A neutral Nb-site vacancy (15-fold site) in Nb₆CP₂ in No. 12 (supercell size: 27 atoms) was studied in r2SCAN, where its density of states within about 0.4 eV of the Fermi level equals 0.418 states/eV per atom.
Mg2FeCu7In2 in Cmm2 (close pair) was studied in r2SCAN+rVV10, where its density of states within about 0.4 eV of the Fermi level equals 0.446 states/eV per atom, its spin polarisation near the Fermi level equals -13.79 %, its net spin moment of the cell equals 5.835 μB and its largest spin moment on one atom equals 2.977 μB.
Within r2SCAN, a neutral Fe-site vacancy (site 1 of 2) in UFe₈Al₄ in No. 12 (supercell size: 26 atoms) (remark: doubtful) is found to have a density of states within about 0.4 eV of the Fermi level of 0.739 states/eV per atom, a spin polarisation near the Fermi level of -36.10 %, a net spin moment of the cell of 26.77 μB and a largest spin moment on one atom of 2.550 μB.
Within HSE06, Hf substituting for Zr (next to 3 C) in Zr3AlCN in P-3m1 (1 in 18) is found to have a density of states within about 0.4 eV of the Fermi level of 0.307 states/eV per atom.
Within OFR2, In substituting for Sn in Au7Ag3Sn2 in P2/m (1 in 4) is found to have a density of states within about 0.4 eV of the Fermi level of 0.347 states/eV per atom.
Within r2SCAN, AlB2-type TiB₂ is found to have a density of states within about 0.4 eV of the Fermi level of 0.136 states/eV per atom.
A neutral Mg-site vacancy in Mg₂La₃In₄ in No. 12 (supercell size: 36 atoms) was studied in r2SCAN, where its density of states within about 0.4 eV of the Fermi level equals 0.615 states/eV per atom.
ZrNb₂Al in No. 123 was studied in HSE06, where its density of states within about 0.4 eV of the Fermi level equals 0.726 states/eV per atom.